Simulation summary

HfO₄Zr (Pc), O vacancy defect paired with an Y atom occupying a Hf lattice site, ordered phase of the alloy, minimum-energy defect configuration at each q by r2SCAN meta-GGA (remark: the supercell may bias an open shell's anisotropy; not checked against measurements) -> slope of the defect formation energy versus biaxial strain in the (001) plane (tensile positive) for charge state 0 -63 meV/%, dE_f/dε (uniaxial stress ∥ [100], tensile ε > 0, q = 0) -19 meV/%
wurtzite AlN, N vacancy defect paired with a Sc atom occupying an Al lattice site, q = -2, S = 1/2, approximately C1 symmetry by PBEsol on HSE06 geometries -> N↑ − N↓ summed over all Al atoms 0.45 electrons, N↑ − N↓ summed over all N atoms 0.22 electrons, N↑ − N↓ summed over all Sc atoms 0.33 electrons
reaction (Cp)* → cyclo[CCHCHCHCH]* + H* on Si-terminated HfSi(210) (axes b < c < a) by harmonic transition-state theory on RPBE//rev-vdW-DF2 -> log10 of the forward rate coefficient in s⁻¹ at 200 °C -3.5, log10 of the forward rate coefficient in s⁻¹ at 300 °C -0.7, log10 of the forward rate coefficient in s⁻¹ at 400 °C 1.3, log10(k_rev/s⁻¹) at 300 °C, per site at unit coverages 2.0
T-phase (P4mm) KNbO₃ (001) layer between two grounded Ir (001) contacts, t_FE = 16 cation layers, NbO₂ bottom termination, KO top termination, fcc Ir strained to the FE lattice, sharp interfaces, single domain, P↑ (spontaneously flipped from P↓) by RPBE on r²SCAN+rVV10 geometries (remark: not checked against measurements; sensitive to the k-mesh; a band edge is near the Fermi level in r2SCAN+rVV10, so carriers may spill into the film) -> normal component of the electric field within the film (negative if directed against the polarisation) -0.9 MV/cm
AlH(CH₃) adsorbate on Al-terminated RuAl(100) bearing 5.6 Cl atoms nm⁻², in-plane cell area 1.07 nm² by optB88-vdW//rev-vdW-DF2 (remark: the same calculation in rev-vdW-DF2 missed its lab check on clean surfaces; the search may have missed a lower arrangement of the layer) -> formation energy relative to Al(s) and CH₄(g) -0.91 eV, E_ads − E_ads(clean surface), positive if weaker -0.96 eV
reaction (CH₃)₂NNH₂* → N(CH₃)₂* + NH₂* on Mo(110) precovered with 2.3 (Cp) per nm², in-plane cell area 1.75 nm² by RPBE//rev-vdW-DF2 (remark: any barrier to entering the layer is left out) -> apparent activation energy relative to the gas-phase reactant 0.76 eV
H in a subsurface interstice of ferromagnetic Ni(100), 1.8 H nm⁻², minimum-energy subsurface site no deeper than 2.15 Å by r²SCAN+rVV10 on rescaled rev-vdW-DF2 geometries (remark: the same calculation in rev-vdW-DF2 missed its lab check on pure metals) -> hydrogen absorption energy E_abs referenced to gas-phase 1/2 H₂ (negative values are exothermic) 0.25 eV, ΔE relative to on-surface H 0.85 eV
cleavage of one Al–Cl bond in adsorbed Al(CH₃CH(CH₂)CH₃)Cl₂ to give adsorbed Al(CH₃CH(CH₂)CH₃)Cl and Cl on Al-terminated NiAl(100) by rev-vdW-DF2 -> TS Al···Cl distance (bond cleavage) 3.31 angstrom, modulus of the imaginary harmonic frequency of the transition structure on a rigid slab 75 cm^-1, net Bader charge on the adsorbate in the activated complex -1.51 e, zero-point energy contribution to the forward activation barrier -0.02 eV
a-In–Ga–Zn–O with cation ratio In:Ga:Zn = 3:2:1, O atom (neighbours Ga at 1.93 Å (which has 4 O), Zn at 1.97 Å (4 O), Ga at 2.00 Å (4 O), In at 2.21 Å (5 O); 2.47 Å from the defect) at an O vacancy (charge +2; the missing O was bonded to 2 In, 1 Ga and 1 Zn; nearest metals Ga at 2.0 Å, In at 2.1 Å, Zn at 2.2 Å, In at 2.2 Å and In at 3.4 Å), 1 eV smearing, energy calibration from the experimental ZnO peak position by r²SCAN with a full core hole (remark: such values missed their lab check; a learned potential made the glass) -> O K-edge absorption onset at a cross section of 0.25 Mb 532.98 eV, O K-edge absorption centroid position in the 528–548 eV window 538.42 eV, E_peak of the O K-edge absorption (single peak) 535.7 eV
am-Al₂O₃ with a surface OH concentration of 7.2 per nm², C atom (bonded to 3 H and N; one of 6 alike) of intact adsorbed SiH(NMe2)3, adsorbate coverage of 0.90 per nm² by PBEsol ΔSCF on r²SCAN+rVV10 geometries (remark: not checked against measurements; one small patch, and a learned potential made the glass; the surface is metastable, as it has a lower form) -> C 1s core-level shift (CLS) referenced to C with 3 H and one N as bonded neighbors in the free tris(dimethylamino)silane (3DMAS) molecule 0.11 eV
a-In-Ga-O (cation ratio In:Ga = 1:2), O atom (bonded to 1 In and 2 Ga; 3.19 Å from the defect) at an O vacancy (charge 0; the missing O was bonded to 2 Ga; nearest metals Ga at 1.6 Å, Ga at 1.7 Å, Ga at 2.6 Å, In at 3.3 Å and In at 3.5 Å) by LAK on r²SCAN geometries (remark: such values missed their lab check; a learned potential made the glass) -> ¹⁷O quadrupole coupling constant (C_Q) 4.83 MHz
w-ZnS:Mg with Mg at 50% of cation sites, zero pressure, single Zn₂₄Mg₂₄S₄₈ SQS realization, lowest switching path found with all atoms free to move independently, 48 f.u. by r²SCAN+rVV10 -> transition-state cell volume normalized per cation site 42.59 Å³, c/a ratio in the transition-state geometry 1.615, calculated E_gap (at the transition state) 3.07 eV
Ru(dmbd)(CO)₃* → Ru(CH₃C(CH₂)C(CH₂)CH₂)(CO)₃* + H* on Ru(10-15) with 5.9 CO nm⁻² preadsorbed, 1.69 nm² cell, dmbd: 2,3-dimethylbutadiene by harmonic transition-state theory on rev-vdW-DF2 (remark: this method missed its lab check on clean surfaces' barriers; may be too fast, as any rise to the separated fragments isn't counted) -> log10 of the forward rate coefficient in s⁻¹ at 200 °C 10.2, log10 of the forward rate coefficient in s⁻¹ at 300 °C 10.6, log10 of the forward rate coefficient in s⁻¹ at 400 °C 10.9
neutral aqueous hydrolysis of Ge(OH)₃–OGe(OH)₃ (a cluster mimicking GeO₂) at the Ge–O bond, no further explicit waters, etchant at 1 mol/L, direct path with no adduct by LC-ωPBE-D3(BJ)/SMD//B3LYP-D4 (remark: this method missed its lab check) -> Gibbs energy of activation at 25 °C taken as the largest increase from the reactants or any preceding minimum 108.0 kJ mol⁻¹, log10 of the Eyring rate constant per bond (s⁻¹) in pure water at 25 °C -6.1
hydroxylated (-111) facet of m-HfO₂ bearing 2.3 terminal and 2.3 bridging OH groups plus 2.3 adsorbed H₂O per nm², intact adsorbed iPrOH, adsorbate coverage of 0.76 per nm² by r²SCAN on r²SCAN+rVV10 geometries -> ΔE_vac (adsorbate-covered minus adsorbate-free surface) -0.50 eV
o-phase Hf₀.₅Zr₀.₅O₂ with W(001) top and bottom electrodes, O atom (bonded to 2 Zr at 2.02 to 2.15 Å and 1 Hf at 2.29 Å; 2.1 Å from the defect's centre; 4.0 Å into the orthorhombic Hf0.5Zr0.5O2 from the electrode's outer plane that the polarization points towards) at an O vacancy (2.0 Å into the orthorhombic Hf0.5Zr0.5O2 from the electrode's outer plane that the polarization points towards) in a stack by PBEsol ΔSCF on r²SCAN geometries (remark: atoms' shifts narrowly missed their lab check; one small model of the interface; the shift's zero is unsure by a few tenths of an eV) -> O 1s core-level shift vs. the average line 3–5.5 Å from the metal in pristine orthorhombic Hf₀.₅Zr₀.₅O₂ -0.42 eV, initial-state part of the O 1s shift (relative to the mean line 3 to 5.5 Å from the metal in the orthorhombic Hf0.5Zr0.5O2 without the defect) -0.18 eV, final-state (screening) part of the O 1s shift (relative to the mean line 3 to 5.5 Å from the metal in the orthorhombic Hf0.5Zr0.5O2 without the defect) -0.24 eV
W(CH₃) adsorbate on tetragonal WSi₂(112) (Si termination) precovered with CH at 4.8 nm⁻², in-plane cell area 1.24 nm² by rev-vdW-DF2 (remark: the surface itself rearranges) -> minimum adsorbate–surface W–Si distance 2.44 angstrom, shortest adsorbate-surface W-W bond length 3.19 angstrom, internal W-C bond length of the adsorbate 2.12 angstrom, longest intra-adsorbate C-H bond length 1.11 angstrom
monoclinic ZrO2 (P21/c), Ga on Zr's site, net spin 1 μB at charge 0 and 0 μB at charge -1 by HSE06 hybrid DFT (remark: the same atoms are lower as another defect; the host also self-traps holes; such energies were too low in their lab check) -> vertical excitation energy from the VBM to the defect level, initial charge state 0 2.24 eV
a-Ga-Zn-O (cation ratio Ga:Zn = 2:1), O atom (bonded to 1 Ga and 2 Zn; 2.50 Å from the defect) at an O vacancy holding two H (charge 0; as two H on metals; the missing O was bonded to 2 Ga and 2 Zn; nearest metals Ga at 2.2 Å, Ga at 2.4 Å, Zn at 2.5 Å, Zn at 2.6 Å and Ga at 3.6 Å) by HSE06 on r²SCAN geometries (remark: such values missed their lab check; a learned potential made the glass) -> ¹⁷O quadrupole coupling constant (C_Q) 5.46 MHz
cubic CNb (Fm-3m), [111] tensile deformation with full transverse and shear relaxation by RPBE (remark: not checked against measurements; in r2SCAN an instability sets in before the peak) -> nominal tensile strain at the stress maximum 35 %
Si–N bond cleavage in SiF₃-N(CH₃)SiH₃ (a cluster model of SiCN) by HF₂⁻ in aqueous solution, 3 extra explicit H2O, [etchant] = 1 M, associative pathway by ωB97M-V/SMD//B3LYP-D4 (remark: this method missed its lab check; the change with temperature is unreliable; ωB97M-V's Si-N barriers are far below those from measured etch rates) -> Gibbs energy of activation at 80 °C taken as the largest increase from the reactants or any preceding minimum 37.8 kJ mol⁻¹, lg(k/s⁻¹) per bond from Eyring theory at 80 °C and c(etchant) = 1 mol/L 7.3
a-In-Zn-O (cation ratio In:Zn = 2:1), O atom (bonded to 3 In and 1 Zn; 3.81 Å from the defect) at an O vacancy holding two H (charge 0; as two H on metals; the missing O was bonded to 4 In; nearest metals In at 2.1 Å, In at 2.3 Å, In at 2.4 Å, In at 2.8 Å and Zn at 3.7 Å) by r2SCAN meta-GGA (remark: such values missed their lab check; a learned potential made the glass) -> ¹⁷O quadrupole coupling constant (C_Q) 1.87 MHz, quadrupolar asymmetry parameter η_Q 0.45
Sn–O bond cleavage in Sn(OH)₃-OSn(OH)₃ (a cluster model of SnO₂) by OH⁻ in aqueous solution, 4 additional explicit water molecules, 1 M etchant, hydrolysis by ωB97M-V/SMD//B3LYP-D4 (remark: this method missed its lab check; includes the metal's uptake of water; the metal may hold too few waters; forms with a further bridge, which can be much lower, were left out) -> ΔG_RC relative to isolated reactants (T = 25 °C) -160.6 kJ mol⁻¹, G(TS) − ΣG(isolated reactants) for Sn–O bond cleavage at 25 °C -115.4 kJ mol⁻¹, relative Gibbs energy of the post-reaction complex (25 °C, separated reactants as zero) -139.2 kJ mol⁻¹
amorphous Ga-Zn oxide (Ga:Zn = 5:1), Ga atom (bonded to 5 O at 1.86 to 2.08 Å), defect-free, quenched sample 5 by r²SCAN with semicore states (remark: such values missed their lab check; a learned potential made the glass) -> ⁷¹Ga C_Q -21.1 MHz